DFT results

## TaMnIrRh (space group I-4m2), neutral rhodium antisite on the iridium site (Rh_{Ir}), vs. pure elements, 32 atoms/cell
SevenNet-l3i5 (machine-learned potential) results
E_form: 0.2 eV

## SrCaPb2Te4 (space group P2/m), neutral interstitial copper (Cu_{i}), vs. pure elements, 32 atoms/cell
HSE06 results
remark: doubtful: it includes the strain energy of another functional's geometry
E_form: 1.7 eV

## Ca3MgS3O (space group Amm2)
r2SCAN results
Debye temperature Θ_D from the average sound velocity: 460.6 K

## MoPt4 (space group I4/m)
r2SCAN+SOC results
remark: doubtful: it includes the strain energy of another functional's geometry
formation energy: -0.3 eV atom⁻¹

## Mn2ZnO6 (space group P-31m), neutral missing oxygen atom (v_{O}), 27-atom supercell
r2SCAN results
mean outward displacement of first-shell atoms from the defect site: 0.275 Å
maximum host-atom displacement: 0.312 Å

## Be2CuGaSe4 (space group I-42m)
r2SCAN results
G_H: 41.68 GPa
aggregate Young's modulus Y (VRH): 105.8 GPa
elastic stiffness constant C11: 112.9 GPa
elastic stiffness constant C12: 55.97 GPa
elastic stiffness constant C13: 58.07 GPa
elastic stiffness constant C33: 116.5 GPa

## Rh2Ni2AsP (space group P4mm)
SCAN results
near-Fermi-level density of states (DOS, window half-width ≈ 0.4 eV): 0.206 states/eV per atom

## (010)-oriented CaZr5N6 surface (space group C2/m), 9.7-Å-thick slab
PBEsol results
work function φ: 2.9 eV

## TiSi2-type RuAl2
M11-L results
theoretical electronic gap between occupied and empty levels: 0.150 eV

## coesite (SiO2), ytterbium incorporated on the silicon sublattice (Yb_{Si}) (site 1 of 2), sublattice concentration 1/8
PBEsol results
net spin magnetic moment per cell: 2 μB
largest on-site spin moment: 0.935 μB

## α-SnS (space group Pnma), iridium incorporated on the tin sublattice (Ir_{Sn}), sublattice concentration 1/16
LDA results
remark: doubtful: it includes the strain energy of another functional's geometry
substitutional energy: 2.5 eV

## HfTa3Mn2Au18 (space group I4mm)
r2SCAN results
formation energy: 0.0 eV atom⁻¹

## YZrZn (space group Cmcm), hafnium incorporated on the zirconium sublattice (Hf_{Zr}), sublattice concentration 1/12
PET-OMat-S (machine-learned potential) results
substitutional energy: 0.1 eV

## Sc3RhGa2 (space group P4/mmm), neutral scandium antisite on the rhodium site (Sc_{Rh}), vs. pure elements, 24 atoms/cell
HSE06 results
remark: doubtful: it includes the strain energy of another functional's geometry
E_form: 3.4 eV

## (100)-oriented MgCuZn2Se4 surface (space group I-42m), 14.0-Å-thick slab
PBEsol results
surface energy γ: 0.5 J m⁻²

## PdPtSb2 (space group P-3m1), neutral palladium antisite on the antimony site (Pd_{Sb}), 36-atom supercell
rMS-RPBEl results
near-Fermi-level density of states (DOS, window half-width ≈ 0.4 eV): 0.496 states/eV per atom

## KZrTe2, (11-20) film, about 8 Å thick (on the ordered crystal's own axes), with Cs for the outermost K
HSEsol results
theoretical electronic band gap: 0.0 eV

## (100)-oriented SrSeO4 surface (space group Cmcm), 11.2-Å-thick slab
HSE06 results
conduction band minimum below the vacuum level: 2.7 eV

## LiRaAgAs2 (space group I-4m2), Sb substituting for As, 1 in 10
r2SCAN results
substitutional energy: 0.2 eV

## Ga3As2Sb (space group R3), neutral antimony interstitial (Sb_{i}), 24-atom supercell
HSE06 results
theoretical electronic gap between occupied and empty levels: 0.000 eV

## (11-20)-oriented BaPdAgZn surface (space group R3m), 9.0-Å-thick slab
HSE06 results
remark: doubtful
near-Fermi-level density of states (DOS, window half-width ≈ 0.2 eV): 0.353 states/eV per atom

## RhNiP (space group P-62m)
r2SCAN+rVV10 results
near-Fermi-level density of states (DOS, window half-width ≈ 0.2 eV): 0.429 states/eV per atom

## Sc8CdAg3 (space group C2/m)
PBEsol results
formation energy: -0.2 eV atom⁻¹

## (11-20)-oriented PtCuAl surface (space group P-3m1), 6.4-Å-thick slab
r2SCAN results
surface energy γ: 1.5 J m⁻²